diamond cubic Si, Os<sub>i</sub>, charge -1, spin 1/2, about D2d symmetry, nucleus: Si with 4 Si at 2.30 to 2.39 Å and 1 Os at 2.46 Å, 2.46 Å from the atom with the most spin, mean of 4 alike
functional: PBEsol on HSE06 geometries
Voronoi atomic spin population ρ: 0.069 electrons

beta-Si3N4 (P63/m), C on N's site next to P on Si's site, charge -1, spin 1/2, on the N site with 3 Si at a mean 1.74 Å, about Cs symmetry, nucleus: Si with 4 N at 1.71 to 1.75 Å, 2.91 Å from the atom with the most spin, mean of 2 alike
functional: PBEsol on HSE06 geometries
remark: this charge is never the stable one
Voronoi atomic spin population ρ: 0.012 electrons

4H-SiC, V<sub>Si</sub>-F<sub>i</sub> complex, 4H polytype, charge -2, spin 1/2, on the quasi-cubic site of Si, about Cs symmetry, nucleus: Si with 4 C at 1.82 to 1.90 Å, 1.82 Å from the atom with the most spin, mean of 2 alike
functional: PBEsol on HSE06 geometries
Voronoi atomic spin population ρ: 0.007 electrons

α-quartz SiO2 (P3221), Sc on Si's site, charge +1, spin 1, about C1 symmetry, nucleus: Sc with 5 O at 1.85 to 2.32 Å, part of the defect, 3.27 Å from the atom with the most spin
functional: HSE06 hybrid DFT
remark: a lower, rearranged state exists
Voronoi atomic spin population ρ: -0.012 electrons
N<sub>s</sub>↑ − N<sub>s</sub>↓ in the atom's PAW sphere: -0.002 electrons
p-orbital spin population in the atom's PAW sphere: -0.002 electrons
d-projected spin magnetization within the atom's PAW sphere: -0.013 electrons